According to rev-vdW-DF2, Rh(acac)(cod) adsorbed on Rh(111) precovered with 10.2 H per nm² (1.57 nm² cell, acac: acetylacetonate, cod: 1,5-cyclooctadiene) has a net Bader charge on the adsorbate of -0.28 e, a work function change on adsorption of -1.24 eV and a highest harmonic wavenumber of the adsorbate of 3037 cm-1.
At the r2SCAN+rVV10 level, AlEt3 adsorbed on Ru(0001), with a full layer of H in fcc hollows (molecularly adsorbed at 0.99 per nm²) shows a net Bader charge on the adsorbate of -0.01 e and a work function change on adsorption of -0.03 eV.
According to r2SCAN+rVV10, HfCp(NMe2)3 adsorbed on amorphous SiO2 with 4.1 F per nm² (molecularly adsorbed at 0.69 per nm²) (remark: one small patch, and a learned potential made the glass; the surface is metastable, as it has a lower form) has a net Bader charge on the adsorbate of 0.08 e and a vacuum level shift on adsorption of -0.97 eV.
At the r2SCAN+rVV10 level, BMe3 adsorbed on β-Si3N4(0001) with 6.0 NH2 and 6.0 NH per nm² (molecularly adsorbed at 0.67 per nm²) shows a net Bader charge on the adsorbate of -0.08 e and a vacuum level shift on adsorption of 0.89 eV.
According to rev-vdW-DF2, adsorbed N2H4 on Mo(110) with preadsorbed O at 8.0 atoms/nm² (surface cell area 1.12 nm²) has a net Bader charge on the adsorbate of 0.20 e, a work function change on adsorption of -1.31 eV and a highest harmonic wavenumber of the adsorbate of 3366 cm-1.
According to rev-vdW-DF2, CH2CN on the mixed nickel/silicon-terminated NiSi (111) surface has a net Bader charge on the adsorbate of -2.13 e, a work function change on adsorption (one adsorbate per 1.16 nm²) of -0.20 eV and a highest harmonic wavenumber of the adsorbate of 3106 cm-1.
At the r2SCAN+rVV10 level, SiH3Cl adsorbed on Si(100)-(2×1), with one Cl on each dimer atom (coverage 0.85 per nm², intact) shows a net Bader charge on the adsorbate of 0.00 e and a vacuum level shift on adsorption of 0.00 eV.
At the r2SCAN+rVV10 level, TiF4 on the bare RuAl(110) surface (molecularly adsorbed at 1.00 per nm²) shows a net Bader charge on the adsorbate of -1.01 e and a work function change on adsorption of 0.57 eV.
According to rev-vdW-DF2, cyclo[CCH2CH2CHCHCHCH2CH] adsorbed on Al/Ir-terminated IrAl(110) has a net Bader charge on the adsorbate of -0.84 e, a work function change on adsorption (one adsorbate per 1.02 nm²) of -1.15 eV and a highest harmonic wavenumber of the adsorbate of 3022 cm-1.
According to rev-vdW-DF2, Ti(NH3)Cl4 on the mixed nitrogen/titanium-terminated TiN (100) surface has a net Bader charge on the adsorbate of -0.88 e, a work function change on adsorption (one adsorbate per 1.07 nm²) of 0.10 eV and a highest harmonic wavenumber of the adsorbate of 3472 cm-1.
At the rev-vdW-DF2 level, CH2NH2/Al3Ta(110) (Al-terminated) shows a net Bader charge on the adsorbate of -0.81 e, a work function change on adsorption (one adsorbate per 1.4 nm²) of -0.40 eV and a highest harmonic wavenumber of the adsorbate of 3372 cm-1.
According to rev-vdW-DF2, Ta(HN(CH3)2)(N(CH3)2)3(NH) adsorbed on N-terminated ε-TaN(10-11) has a net Bader charge on the adsorbate of -0.30 e, a work function change on adsorption (one adsorbate per 1.96 nm²) of -0.90 eV and a highest harmonic wavenumber of the adsorbate of 3249 cm-1.